Computed values

Sr2Zn6Sn3 (P31m), neutral Sn vacancy, 33-atom cell by DFT-PBEsol → DOS near EF (about ±0.4 eV) 0.327 states/eV per atom